DFT results

1. CH₃OH(ads) → CH₂OH(ads) + H(ads) on Mo(321) at a F precoverage of 10.8 nm⁻², surface cell area 1.11 nm²: rev-vdW-DF2 C–H distance in the transition state, breaking bond 1.50 Å, abs(ν_imag) at the TS, rigid slab 1029 cm-1, net atomic Bader charges summed over the adsorbate in the transition state -0.24 e, zero-point energy correction to the forward activation energy -0.19 eV
2. reaction Ni(Cp)* → Ni(cyclo[CCHCHCHCH])* + H* on Al-terminated NiAl(100): rev-vdW-DF2 C–H distance in the transition state, breaking bond 1.56 Å, abs(ν_imag) at the TS, rigid slab 1402 cm-1, net atomic Bader charges summed over the adsorbate in the transition state -2.18 e, zero-point energy correction to the forward activation energy -0.22 eV